First-principles data

crystal; case; method; remark; result
reaction Ru(CH2CHCHCH2)(PhEt)* → Ru(CH2CHCHCH)(PhEt)* + H* on Ru(10-15) precovered with 5.9 O per nm²; 1.69 nm² cell, PhEt: ethylbenzene; r2SCAN+rVV10//rev-vdW-DF2; "the same calculation in rev-vdW-DF2 missed its lab check on clean surfaces' barriers; the layer rearranges into a higher form than its reference, and a lower one may exist; the search may have missed a lower arrangement of the layer; it binds differently on the clean surface"; ΔΔE_TS (covered − clean, each vs. gas phase) 1.47 eV
beryllium and tin co-doped AlN, rocksalt phase, at 16.7% and 16.7% of the cation sites, respectively; stress-free, Al32Be8Sn8N48 SQS supercell, one configuration; r2SCAN+rVV10; -; V/N_cation 17.76 Å3
bond scission of adsorbed Al(CH2CHCH2)(CH3) that gives Al(CH3)* and CH2CHCH2* on the Al-terminated (10-11) surface of Ni2Al3; -; RPBE//rev-vdW-DF2; this method puts whole depositions too far uphill; ΔEr (each adsorbed species calculated separately) -0.80 eV
a single Co adatom on Ni(111) under 1.5% of biaxial tension; -; transition-state theory on RPBE; not checked against measurements; "adatom hop rate per path along the easy diffusion direction at 25 °C 4.7e+10 s⁻¹; adatom hop rate per path along the easy diffusion direction at 100 °C 1e+11 s⁻¹"